With DFT (r2SCAN), we obtain for Pd_Si in zinc-blende Si0.5Ge0.5 (ordered phase of the alloy, minimum-energy defect configuration at each q) (remark: the spin is unsure; not checked against measurements) a lowest of the three principal elastic dipole components, charge -1, Fermi level pinned to the VBM (positive = lattice dilation) of -6.1 eV, a second-largest principal value of the elastic dipole tensor Pij at q = -1 with the Fermi level at the valence band edge (positive sign for expansion) of -0.9 eV and a most positive principal value of the elastic dipole tensor for charge state -1, Fermi level pinned at the VBM (positive for an expansive defect) of 8.7 eV. Calculations on the band of the Hf-F stretch of F bonded to two Hf (mixed with the skeletal bend at Hf bonded to four F and three O; 2 modes per cell) on a-HfO2 with an areal F density of 6.7 atoms nm⁻² (supercell cross-section 1.2 nm²) with DFT-PBEsol (remark: not checked against measurements; one small patch, and a learned potential made the glass; less sure, as it couples to atoms that were held) yield an infrared intensity I⊥ (per cell, field perpendicular to the surface plane) of 35 km/mol. With transition-state theory on optB88-vdW//r2SCAN+rVV10 (no better than guessing on published processes), we obtain for the initial uptake of Ge2H6 with no inhibitor on H-passivated Ge(100)-2×1 surface (one H per dimer atom) relative to amorphous SiO2 with 4.1 OH groups per nm² (10 Pa precursor partial pressure) (remark: r2SCAN+rVV10 missed its lab check on sticking probabilities; first steps on ideal surfaces, not a film's selectivity; one patch of a glass that a learned potential made; the slab has a lower form; this approach missed its lab check on selectivity; uptake on H-terminated Ge may be too low) a log10(uptake rate on H-terminated Ge / uptake rate on SiO2) at 400 °C of -0.2, a log10(uptake rate on H-terminated Ge / uptake rate on SiO2) at 500 °C of -0.1 and a log10(uptake rate on H-terminated Ge / uptake rate on SiO2) at 600 °C of 0.0. With r2SCAN+rVV10, we obtain for Y/Nb co-doped tetragonal ZrO2 (P42/nmc) with 12.5% Y and 12.5% Nb on the cation sites (unstressed, disorder represented by a single Zr24Y4Nb4O64 quasirandom cell) (remark: not checked against measurements) a tr(ε∞)/3 of 5.07. With ωB97M(2)//PBE0-D3(BJ), we obtain for the gas-phase reaction B(NEtMe)3 → B(NEtMe)2 + NEtMe (remark: not checked against measurements) a BDE_298 of 459.1 kJ/mol. Calculations on an ordered monolayer of the amine C18H39N (R-NH2 → RNH2*, R = octadecyl) on clean (-111) surface of monoclinic ZrO2 (2.25 × 10¹⁴ molecules/cm², 1 per cell) with r2SCAN+rVV10 on rev-vdW-DF2 geometries (remark: this kind of calculation missed its lab check; such changes were mostly too negative) yield a ΔΦ (vacuum level shift, no band bending) of -1.38 eV. Calculations on interstitial Al in PtAl (P213) with r2SCAN + defect scattering theory (remark: not checked against measurements; only the initial slope, as a whole at.% may add far less; may not be converged with the cell's size; a host atom left its site as it relaxed) yield a specific residual resistivity (dilute limit) of 67.6 μΩ cm per at.%. With rev-vdW-DF2, we obtain for platinum ad-atom on a single freestanding sheet of 2H-phase WSe2 (remark: such values missed their lab check) a (+1/0) thermodynamic transition level above the valence band edge of -0.70 eV, a (+1/0) thermodynamic transition level below the conduction band edge of 2.30 eV, a (+1/0) charge transition level relative to the vacuum level of -6.01 eV, a (0/-1) thermodynamic transition level above the valence band edge of 1.70 eV, a (0/-1) thermodynamic transition level below the conduction band edge of -0.10 eV and a (0/-1) charge transition level relative to the vacuum level of -3.62 eV. Calculations on one K atom on free-standing graphene with a single C vacancy whose 3 rim atoms are replaced by N (where it lands, in a periodic sheet of 71 atoms) with r2SCAN+rVV10 yield a WF, atom side of 3.27 eV. With optB88-vdW//rev-vdW-DF2, we obtain for the reaction H2O* + O* → 2 OH* on Ru(0001) precovered with 11.8 O per nm² (cell cross-section 1.02 nm^2) (remark: the same calculation in rev-vdW-DF2 missed its lab check on clean surfaces' barriers) an Ea,rev (from separately adsorbed products) of 0.53 eV and a change in apparent activation energy relative to the clean surface, both measured from the gas phase of 1.24 eV. With DD-r2SCAN, we obtain for Ge on P's site in zinc-blende InP (F-43m) (in its lowest form at each charge) a V_rel (q = -1, EF = VBM) of 6.5 Å^3, a defect relaxation volume in charge state -1 at EF = E_CBM of -7.5 Å^3, a gradient of formation energy against tensile biaxial strain, (001) plane, charge -1, p-type limit (EF at VBM) of -26 meV/% and a dE_f/dε (uniaxial stress ∥ [110], tensile ε > 0, q = -1, EF = E_VBM) of -13 meV/%. Calculations on Si on Ga's site in zinc-blende GaP (F-43m) with DD-RSH-CAM (remark: this method missed its lab check) yield a most positive stable charge state of 1 e and a lowest value of q among the stable charge states of 0.00 e. With rev-vdW-DF2, we obtain for (CH3)3CN overlayer on W(110) (cell cross-section 1.14 nm^2) (remark: not checked against measurements) a ΔEf per adsorbate at θ = 0.9 nm⁻² (ref. CH4(g), NH3(g), H2(g)) of 0.54 eV, a ΔEf per adsorbate at θ = 1.8 nm⁻² (ref. CH4(g), NH3(g), H2(g)) of 0.55 eV, a ΔEf per adsorbate at θ = 2.6 nm⁻² (ref. CH4(g), NH3(g), H2(g)) of 0.61 eV and a ΔEf per adsorbate at θ = 3.5 nm⁻² (ref. CH4(g), NH3(g), H2(g)) of 0.70 eV. With r2SCAN+rVV10, we obtain for the reaction B-N + H2 → B-H + H-N of one molecule with one B-N bond in a-BN with sp² hybridization (at one 1.51 Å bond picked for a low transition state and for a low product, with the attacked B bonded to 3 N, and the leaving N to 3 B at angles of 105° and 135° to the bond, with the molecule beside it, before it reacts) (remark: the glass is a bond-switching model) an attacked-B Bader charge of 2.28 e, a partial charge (Bader) on the leaving N of -2.23 e, a Bader charge q of the attacking H from the incoming molecule of 0.02 e and an atoms-in-molecules (AIM) net charge of the transferred hydrogen of -0.02 e. With DFT-PBEsol, we obtain for an anatase TiO2 supercell of 8 formula units with 1 Ga substituting for Ti and 1 Cl for O (lowest-energy config. found, stress = 0, SG P1, ideal anatase axes, a ≤ b, single domain, const. strain, T = 0 K) (remark: the same calculation in r2SCAN+rVV10 missed its lab check) an effective dielectric constant along the a axis over a ±1 MV/cm field range of 28.4, an induced polarization P_ind (1 MV/cm, E ∥ a, stiffer sense) of 2.41 μC/cm², an energy storage density (ESD) at 1 MV/cm in the stiffer of the ±a directions of 1.20 J/cm³, an induced polarization along the a axis at 1 MV/cm for the softer field polarity of 2.44 μC/cm² and a stored energy density at 1 MV/cm along a (softer field polarity) of 1.22 J/cm³. With LAK on r2SCAN geometries, we obtain for a Ga atom (bonded to 4 O; 3.85 Å from the defect) at interstitial H (charge +1; as a hydroxyl; nearest metals Ga at 2.5 Å, In at 2.7 Å, In at 3.0 Å, In at 3.3 Å and Zn at 3.5 Å) in amorphous In-Ga-Zn-O (In:Ga:Zn = 2:1:1) (remark: such values missed their lab check; a learned potential made the glass) a ⁷¹Ga C_Q of 20.3 MHz. Calculations on Cl atom loss from gaseous NiCl(OH) to form Ni(OH) with PBE0-D3(BJ)//ωB97X-D3(BJ) (remark: not checked against measurements) yield a BDE(0 K) of 4.26 eV. Calculations on Lu-substituted AlN in the layered hexagonal phase, kept flat, with Lu at 8.33% cation-site occupancy (epitaxially strained to the (0001) plane of the wurtzite phase at 0% biaxial strain, single Al44Lu4N48 SQS) with DFT (r2SCAN) (remark: not checked against measurements) yield an energy relative to the wz film of 407.2 meV per formula unit. With r2SCAN with half a core hole, we obtain for an O atom (neighbours Ga at 2.03 Å (which has 5 O), In at 2.09 Å (5 O), In at 2.16 Å (4 O), Zn at 2.21 Å (4 O)) in low-density non-crystalline InGaZnO4 (mass density 4.75 g/cm³) (melt-quench model no. 1, without defects, 1 eV smearing, energy calibration from the experimental ZnO peak position) (remark: not checked against measurements; a learned potential made the glass) a maximum cross-section σ_max of the 1st of 4 O K-edge absorption peaks of 0.99 Mb, an O K-edge XAS peak cross-section (peak 2 of 4) of 1.14 Mb, a photoabsorption cross-section σ at the 3rd of 4 O K-edge peaks of 0.63 Mb and an O K-edge NEXAFS peak height (absolute cross section, 4th of 4 peaks) of 0.44 Mb. Calculations on the aqueous oxidation of the Ge-H bond of Ge(GeH3)F2-H (a cluster model of germanium) by H2O2 (3 further explicit waters, etchant at 1 mol/L, multistep oxidation) with PBE0-D3(BJ)/SMD//B3LYP-D4 (remark: this method missed its lab check; the change with temperature is unreliable; ωB97M-V's barriers for Ge and SiGe are far above those from measured etch rates) yield a log10 of the reaction rate per bond in 1/s from the Eyring equation at 80 °C with 1 M etchant of -6.2. Calculations on a freestanding (100)-oriented rutile TiO2 (P42/mnm) film 2 cation layers thick (unpassivated) with PBEsol on r2SCAN+rVV10 geometries (remark: not checked against measurements; the film left that phase as it relaxed, and what it became depends on the search) yield a surface excess energy per unit area relative to the parent crystal, averaged over both sides of 0.705 J m⁻² and an absolute difference in E_vac between the top and bottom surfaces of 0.00 eV. With DD-PBE0 on HSE06 geometries, we obtain for a Va_Ga-Si_Ga pair in beta-Ga2O3 (charge -1, spin 1/2, on the Ga site with 4 O at a mean 1.84 Å and the Ga site with 4 O at a mean 1.84 Å, about Cs symmetry, nucleus: Ga with 6 O at 1.91 to 2.12 Å, 2.01 Å from the atom with the most spin) (remark: this charge is never the stable one; the isotropic part lacks core polarization) an A_iso(⁶⁹Ga) of -78.6 MHz and an anisotropic part (A∥ − a_iso)/2 of the ⁶⁹Ga hyperfine interaction of 0.74 MHz. With optB88-vdW//rev-vdW-DF2, we obtain for the elementary step C2H4_ads → 2 CH2_ads at the Si-terminated tetragonal MoSi2(112) surface (remark: not checked against measurements) an energy of reaction with all species adsorbed separately of 0.15 eV. With transition-state theory on rev-vdW-DF2//r2SCAN+rVV10, we obtain for H2O adsorbed on a full inhibitor layer of pivalic acid (bound by tBuCOOH + OH* → C5H9O2* + H2O; 2.8 per nm²) on amorphous SiO2 with 4.1 OH/nm² (simulation cell cross-section 1.45 nm²) (remark: r2SCAN+rVV10 missed its lab check on layers' densities and losses; one patch of a glass that a learned potential made; the slab has a lower form) an Arrhenius parameter Ea of molecular desorption at 250 °C of 0.35 eV, a lg(k_des/s⁻¹), molecular desorption, T = 150 °C of 10.4, a lg(k_des/s⁻¹), molecular desorption, T = 250 °C of 11.2, a lg(k_des/s⁻¹), molecular desorption, T = 350 °C of 11.7 and a lg(k_des/s⁻¹), molecular desorption, T = 450 °C of 12.1. With B2GP-PLYP-D3(BJ)//ωB97X-D3(BJ), we obtain for the gas-phase ion-pair formation e⁻ + TaMe → Ta⁺ + CH3⁻ + e⁻ (remark: not checked against measurements; an atom's spin-orbit lowering may be too small) a thermodynamic threshold (T = 0 K) of 10.14 eV. With rev-vdW-DF2//r2SCAN+rVV10, we obtain for the etch step (*Ge)2(*GeCl)GeCl + H(g) → (*Ge)2GeHCl + *GeCl• (H• breaking the Ge-Ge dimer bond) on Cl-terminated Ge(100)-(2×1), one Cl per dimer atom (1.28 nm^2 surface supercell) (remark: not checked against measurements) an E(product) − E(separated reactants) of -1.56 eV. Calculations on an ordered alloy with Sb substituting for 1 of 16 Si atoms in Si (Fd-3m) (neutral Si15Sb supercell, space group F-43m, uniaxial tension along [111], all other stress components relaxed) with DFT (r2SCAN) yield a stored elastic energy at 15% elongation of 186.9 meV per atom, a stored elastic energy at 16.2% elongation of 211.6 meV per atom, a stored elastic energy at 17.5% elongation of 238.3 meV per atom and a stored elastic energy at 20% elongation of 289.1 meV per atom. Calculations on the reaction [C5H14NSi]* + MoO2Cl2 → Cl* + [C5H14NSi]MoO2Cl* at a full inhibitor layer of (dimethylamino)trimethylsilane (bound by SiMe3(NMe2) → SiC5H14N* + ½ H2; 1.8 per nm²) on bare Pt(111) (1.67 nm² cell, gas at 10 Pa) with transition-state theory on rev-vdW-DF2//r2SCAN+rVV10 (remark: not checked against measurements; from a constrained structure, not a true saddle; the product can fall back, so it assumes a further step that takes 1 s; the top may be a constrained point on the way into the layer; with estimated vibrations) yield a log10 of the net rate per site in s⁻¹ at 250 °C, ignoring competing reactions of -8.9, a log10 of the net rate per site in s⁻¹ at 400 °C, ignoring competing reactions of -9.8 and a log10 of the net rate per site in s⁻¹ at 550 °C, ignoring competing reactions of -10.4. Calculations on ZrO2 in the monoclinic P21/c phase with cation-site fractions of 12.5% Gd and 6.25% Ge and a compensating O-site vacancy fraction of 3.12% (unstressed, disorder represented by a single Zr26Gd4Ge2O62 quasirandom cell) with DFT (r2SCAN) (remark: not checked against measurements; the polar phase is strongly distorted) yield an E − E_Pca2_1 of -3.9 meV per formula unit. Calculations on Lu1 Tl3 (Pm-3m) (cell and coordinates from the r²SCAN meta-GGA) with r2SCAN with spin–orbit coupling yield a specific Sharvin conductance, (001) plane of 0.608 ×10¹⁵ S/m², a specific Sharvin conductance, (110) plane of 0.613 ×10¹⁵ S/m² and a specific Sharvin conductance, (111) plane of 0.599 ×10¹⁵ S/m². Calculations on the gas-phase ion-pair formation e⁻ + Si(CH2Ph)Cl3 → SiCl3⁻ + CH2Ph⁺ + e⁻ with ωB97M-V//ωB97X-D3(BJ) (remark: not checked against measurements) yield a thermodynamic threshold (T = 0 K) of 7.69 eV. With r2SCAN+rVV10//rev-vdW-DF2, we obtain for CH2OH* → CHOH* + H* on the Si-terminated tetragonal WSi2(112) surface (remark: not checked against measurements; the surface itself rearranges) an energy of reaction with all species adsorbed separately of 0.07 eV.